Computed values

- PdSn$_5$ (Fmmm, No. 69): AM05 density of states within about 0.4 eV of the Fermi level 0.439 states/eV per atom
- AgHgF$_6$ (P$\bar{1}$, No. 2), neutral F$_{\mathrm{i}}$, 32-atom cell: r²SCAN density of states within about 0.4 eV of the Fermi level 0.201 states/eV per atom
- BaIr2Sn2 (Cmme), Pt substituting for Ir (4-fold site), 1 in 12: HSE density of states within about 0.4 eV of the Fermi level 0.484 states/eV per atom
- ScTeS$_2$ (P2$_1$/m, No. 11): rev-vdW-DF2 (remark: doubtful) density of states within about 0.4 eV of the Fermi level 0.206 states/eV per atom
- Nb$_3$SiN (Cmcm, No. 63), neutral V$_{\mathrm{N}}$, 30-atom cell: r2SCAN+SOC density of states within about 0.4 eV of the Fermi level 0.441 states/eV per atom
- Ta$_4$NbW$_{11}$Ge$_4$Si$_{28}$ (I4mm, No. 107): r²SCAN density of states within about 0.4 eV of the Fermi level 0.219 states/eV per atom
- EuMn$_2$As$_2$ (P$\bar{3}$m1, No. 164): GGA-PBEsol density of states within about 0.4 eV of the Fermi level 1.605 states/eV per atom, largest spin moment on one atom 6.676 μB
- Sc$_2$SbSe (R$\bar{3}$m, No. 166), Ta$_{\mathrm{Sc}}$, 1 in 14: GGA-PBEsol density of states within about 0.4 eV of the Fermi level 0.426 states/eV per atom
- SrMg$_2$Pd (Cmcm, No. 63), neutral H$_{\mathrm{i}}$, 32-atom cell: HSE density of states within about 0.4 eV of the Fermi level 0.455 states/eV per atom
- Au$_4$AgCu$_2$Sn$_5$ (P3m1, No. 156), Ga$_{\mathrm{Au}}$ (site 2 of 4), 1 in 12: r2SCAN+SOC density of states within about 0.4 eV of the Fermi level 0.366 states/eV per atom
- La2ZnIn (P4/mmm): r²SCAN density of states within about 0.4 eV of the Fermi level 0.822 states/eV per atom
- HfRh$_4$NiZn$_2$ (P4/mmm, No. 123), Ga$_{\mathrm{Zn}}$ (14-fold site), 1 in 8: r²SCAN density of states within about 0.4 eV of the Fermi level 0.454 states/eV per atom, spin polarisation near the Fermi level -47.58 %, net spin moment of the cell 8.814 μB, largest spin moment on one atom 1.160 μB
- Mg$_6$InGa$_5$ (C2/m, No. 12): r2SCAN+D3(BJ) density of states within about 0.4 eV of the Fermi level 0.316 states/eV per atom
- 2H-Ag, Ni$_{\mathrm{Ag}}$, 1 in 36: r2SCAN+rVV10 density of states within about 0.4 eV of the Fermi level 0.323 states/eV per atom
- Ti$_2$CrZn (P4/mmm, No. 123), Ta$_{\mathrm{Ti}}$, 1 in 16: HSE density of states within about 0.4 eV of the Fermi level 0.613 states/eV per atom
- Ti$_2$NbMo$_5$ (I4/mmm, No. 139): r2SCAN+D3(BJ)-ATM density of states within about 0.4 eV of the Fermi level 0.974 states/eV per atom